Calculations on Ba2Cd2Au4ZnAg [C222] with HISS yield a calculated band gap of 0.0 eV.
With DFT-PBEsol, we obtain for AgGa5S4Se4 [P-42m] an elastic Debye temperature of 241.7 K.
Calculations on Cd2Zn3Se3Te2 [R3m] with MACE-MPA-0+D3(BJ) (machine-learned potential) yield a formation energy of -0.5 eV per atom.
Calculations on ScLaAgCu [F-43m] with DFT-HSE06 (remark: doubtful) yield a mean Fermi velocity of 4.598 10⁵ m/s.
Calculations on WMo2Se2Te4 [P-6m2] (-4.5% biaxial strain parallel to (0001), zero out-of-plane strain) with rVV10 yield an energy relative to the unstrained cell of 56.95 meV/atom and a mean in-plane stress, positive in tension of -8.824 GPa.
Calculations on La2InS4Cl [C2/m] with mBEEF yield a calculated band gap of 1.7 eV.
Calculations on Heusler ScPd2Sn (+3% strain along the [001] axis, no transverse cell relaxation) with DFT-HSE06 yield a calculated band gap of 0.0 eV. When unstrained ScPd2Sn (BiF3 type, Fm-3m) is measured, the band gap is 0 eV (a metal, no gap).
With SCAN, we obtain for Zr2Te [P-3m1] (remark: doubtful: it includes the strain energy of another functional's geometry) a formation energy of -0.5 eV per atom.